First-principles data

RPBE + transition-state theory with a kT/h prefactor run on dangling bond on a germanium atom with two Ge and one O nearest neighbors, in the vicinity of the Al₂O₃/Ge(001) interface, 0.3 Å into the Ge from interface 2, the lower (001) face of Ge against Al2O3, total charge 0, reaction: Ge-H → bare Ge + H in a nearby bond (remark: one path at one site in one model; not checked against measurements) finished: log₁₀ of the forward reaction rate (s⁻¹) including zero-point energy at 125 °C = -4.4, log₁₀ of the forward reaction rate (s⁻¹) including zero-point energy at 400 °C = 2.9, log10 of the reverse-reaction rate per second with zero-point vibrational energy correction, 125 °C = 9.0, log10 of the reverse-reaction rate per second with zero-point vibrational energy correction, 400 °C = 10.9
HSE06 + transition-state theory with a kT/h prefactor run on a Si dangling bond (backed by three C) near the interface of SiO2 on the polar faces of 4H-SiC, 0.8 Å into the 4H-SiC from interface 1, the Si face, (0001), of 4H-SiC against SiO2, total charge +1, reaction: Si-H + H on an anion → bare Si + H2 (remark: one path at one site in one model; the H2 is bound to the site; this method missed its lab check) finished: log₁₀ of the forward reaction rate (s⁻¹) including zero-point energy at 125 °C = 3.8, log₁₀ of the forward reaction rate (s⁻¹) including zero-point energy at 400 °C = 7.7, log10 of the reverse-reaction rate per second with zero-point vibrational energy correction, 125 °C = 9.6, log10 of the reverse-reaction rate per second with zero-point vibrational energy correction, 400 °C = 11.2
r2SCAN+rVV10 + transition-state theory with a kT/h prefactor run on O vacancy near the amorphous Al₂O₃/β-Ga₂O₃(2̄01) interface, 1.1 Å into the β-Ga2O3 from interface 1, total charge 0, reaction: the O vacancy + H2 → 2 H on its cations (remark: one path at one site in one model; not checked against measurements) finished: log₁₀ of the forward reaction rate (s⁻¹) including zero-point energy at 125 °C = 10.9, log₁₀ of the forward reaction rate (s⁻¹) including zero-point energy at 400 °C = 12.0, log10 of the reverse-reaction rate per second with zero-point vibrational energy correction, 125 °C = -3.9, log10 of the reverse-reaction rate per second with zero-point vibrational energy correction, 400 °C = 3.2
HISS + transition-state theory with a kT/h prefactor run on O vacancy near the amorphous Al₂O₃/amorphous InGaZnO₄ interface, 1.4 Å into the amorphous Al2O3 from interface 2, total charge +2, reaction: H in the O vacancy + H on a nearby anion → the vacancy + H2 (remark: one path at one site in one model; the start differs between HSE06 and r2SCAN; not checked against measurements) finished: log₁₀ of the forward reaction rate (s⁻¹) including zero-point energy at 125 °C = -4.6, log₁₀ of the forward reaction rate (s⁻¹) including zero-point energy at 400 °C = 2.8
HISS + transition-state theory with a kT/h prefactor run on an N dangling bond (backed by three Ga) near the interface of Si3N4 on the polar faces of GaN, 1.0 Å into the GaN from interface 2, the N face, (000-1), of GaN against Si3N4, total charge 0, reaction: among the atoms of N• + H2, a step that breaks N-Si and forms N-H and Si-N (remark: one path at one site in one model; a more direct path may be much lower; the dangling bond's spin starts on another atom; not checked against measurements) finished: log₁₀ of the forward reaction rate (s⁻¹) including zero-point energy at 125 °C = -0.7, log₁₀ of the forward reaction rate (s⁻¹) including zero-point energy at 400 °C = 5.1
r2SCAN + transition-state theory with a kT/h prefactor run on near-interface Ge dangling bond backed by three Ge, GeO₂ on Ge(001), 1.5 Å into the Ge from interface 2, total charge +1, reaction: Ge-H → bare Ge + H in a nearby bond (remark: one path at one site in one model; a carrier stays in the bands, so the reacting atoms have another charge; not checked against measurements) finished: log₁₀ of the forward reaction rate (s⁻¹) including zero-point energy at 125 °C = -11.2, log₁₀ of the forward reaction rate (s⁻¹) including zero-point energy at 400 °C = -1.1, log10 of the reverse-reaction rate per second with zero-point vibrational energy correction, 125 °C = 5.6, log10 of the reverse-reaction rate per second with zero-point vibrational energy correction, 400 °C = 8.8
r2SCAN+rVV10 + transition-state theory with a kT/h prefactor run on a regular Si-N bond near the interface of nitrided SiO2 on Si(001), 1.5 Å into the amorphous SiO2 from interface 1, total charge 0, reaction: Si-N + HF → Si-F + H-N (remark: one path at one site in one model; may include a change elsewhere in the stack; not checked against measurements) finished: log₁₀ of the forward reaction rate (s⁻¹) including zero-point energy at 125 °C = 4.7, log₁₀ of the forward reaction rate (s⁻¹) including zero-point energy at 400 °C = 8.3, log10 of the reverse-reaction rate per second with zero-point vibrational energy correction, 125 °C = -3.4, log10 of the reverse-reaction rate per second with zero-point vibrational energy correction, 400 °C = 3.5
HISS + transition-state theory with a kT/h prefactor run on twofold-coordinated N with a dangling bond (bonded to two Si) near the Si₃N₄/Si(001) interface, 0.4 Å into the Si from interface 1, total charge 0, reaction: N• + H2 → N-H + H (remark: one path at one site in one model; the released atom ends up bonded, not free; the reactants have a lower arrangement; not checked against measurements) finished: log₁₀ of the forward reaction rate (s⁻¹) including zero-point energy at 125 °C = 8.7, log₁₀ of the forward reaction rate (s⁻¹) including zero-point energy at 400 °C = 10.7
HISS + transition-state theory with a kT/h prefactor run on V_O near the interface of m-ZrO₂ (001) over amorphous SiO₂, 0.2 Å into the monoclinic ZrO2 from interface 1, total charge +1, reaction: H in the O vacancy → the vacancy + H on a nearby anion (remark: one path at one site in one model; a route with other bond changes is lower; not checked against measurements) finished: log₁₀ of the forward reaction rate (s⁻¹) including zero-point energy at 125 °C = -19.8, log₁₀ of the forward reaction rate (s⁻¹) including zero-point energy at 400 °C = -6.2, log10 of the reverse-reaction rate per second with zero-point vibrational energy correction, 125 °C = 5.7, log10 of the reverse-reaction rate per second with zero-point vibrational energy correction, 400 °C = 8.9
HSE06 + transition-state theory with a kT/h prefactor run on As_2O≡Ga• near Al₂O₃ on cation-terminated In₀.₅Ga₀.₅As(001), 0.5 Å into the In0.5Ga0.5As from interface 1, the upper cation-terminated (001) face of In0.5Ga0.5As against Al2O3, total charge +1, reaction: Ga-H + H on an anion → bare Ga + H2 (remark: one path at one site in one model; not checked against measurements) finished: log₁₀ of the forward reaction rate (s⁻¹) including zero-point energy at 125 °C = 4.3, log₁₀ of the forward reaction rate (s⁻¹) including zero-point energy at 400 °C = 8.0, log10 of the reverse-reaction rate per second with zero-point vibrational energy correction, 125 °C = 9.8, log10 of the reverse-reaction rate per second with zero-point vibrational energy correction, 400 °C = 11.3
HISS + transition-state theory with a kT/h prefactor run on regular Si-O bond near the interface of orthorhombic Hf0.5Zr0.5O2(100) on amorphous SiO2, 0.6 Å into the amorphous SiO2 from interface 1, total charge 0, reaction: Si-O + H2 → Si-H + H-O (remark: one path at one site in one model; may include a change elsewhere in the stack; not checked against measurements) finished: log₁₀ of the forward reaction rate (s⁻¹) including zero-point energy at 125 °C = -24.5, log₁₀ of the forward reaction rate (s⁻¹) including zero-point energy at 400 °C = -9.0, log10 of the reverse-reaction rate per second with zero-point vibrational energy correction, 125 °C = 5.4, log10 of the reverse-reaction rate per second with zero-point vibrational energy correction, 400 °C = 8.7
HISS + transition-state theory with a kT/h prefactor run on Si(110) topped by SiO₂ and then HfO₂, Si dangling bond (backed by three Si, a centre of the Pb family) near the interface, 0.7 Å into the Si from interface 1, the upper (110) face of Si against SiO2, total charge 0, reaction: Si• + H2 → Si-H + H (remark: one path at one site in one model; an end point may not be fully relaxed; the same calculation in HSE06 missed its lab check) finished: log₁₀ of the forward reaction rate (s⁻¹) including zero-point energy at 125 °C = 1.9, log₁₀ of the forward reaction rate (s⁻¹) including zero-point energy at 400 °C = 6.6
r2SCAN+rVV10 + transition-state theory with a kT/h prefactor run on Si dangling bond back-bonded to three O atoms near the interface of SiO₂ on Si₀.₇₅Ge₀.₂₅(001) strained to Si, 3.6 Å into the amorphous SiO2 from interface 2, total charge 0, reaction: Si-H + HCl → Si-Cl + H2 (remark: one path at one site in one model; not checked against measurements) finished: log₁₀ of the forward reaction rate (s⁻¹) including zero-point energy at 125 °C = -5.9, log₁₀ of the forward reaction rate (s⁻¹) including zero-point energy at 400 °C = 2.0, log10 of the reverse-reaction rate per second with zero-point vibrational energy correction, 125 °C = -13.3, log10 of the reverse-reaction rate per second with zero-point vibrational energy correction, 400 °C = -2.3
RPBE + transition-state theory with a kT/h prefactor run on trivalent silicon defect (neighbors: 2 Ge + 1 O) near the interface of Si-lattice-matched strained Si₀.₇₅Ge₀.₂₅(001) with a HfO₂-on-SiO₂ dielectric, 0.4 Å into the Si0.75Ge0.25 from interface 4, the lower (001) face of Si0.75Ge0.25 against SiO2, total charge 0, reaction: Si-H + NH3 → Si-NH2 + H2 (remark: one path at one site in one model; not checked against measurements) finished: log₁₀ of the forward reaction rate (s⁻¹) including zero-point energy at 125 °C = -17.0, log₁₀ of the forward reaction rate (s⁻¹) including zero-point energy at 400 °C = -4.5
r2SCAN+rVV10 + transition-state theory with a kT/h prefactor run on intact Zn–O bond near the amorphous HfO₂/amorphous In₃GaZn₂O₈ interface, 0.9 Å into the amorphous HfO2 from interface 1, total charge 0, reaction: among the atoms of Zn-O + HF, a step that breaks O-H and Hf-O and forms Zn-O, O-Hf and O-H (remark: one path at one site in one model; a more direct path may be much lower; more than one step, with one saddle converged; not checked against measurements) finished: log₁₀ of the forward reaction rate (s⁻¹) including zero-point energy at 125 °C = -0.7, log₁₀ of the forward reaction rate (s⁻¹) including zero-point energy at 400 °C = 5.1, log10 of the reverse-reaction rate per second with zero-point vibrational energy correction, 125 °C = -7.7, log10 of the reverse-reaction rate per second with zero-point vibrational energy correction, 400 °C = 0.9
r2SCAN + transition-state theory with a kT/h prefactor run on oxygen vacancy near the Si₄O₅N₂/Si(001) interface, 1.9 Å into the amorphous Si4O5N2 from interface 1, total charge 0, reaction: Si-Si + H2 → Si-H + H-Si (remark: one path at one site in one model; not checked against measurements) finished: log₁₀ of the forward reaction rate (s⁻¹) including zero-point energy at 125 °C = -9.1, log₁₀ of the forward reaction rate (s⁻¹) including zero-point energy at 400 °C = 0.1, log10 of the reverse-reaction rate per second with zero-point vibrational energy correction, 125 °C = -12.5, log10 of the reverse-reaction rate per second with zero-point vibrational energy correction, 400 °C = -1.9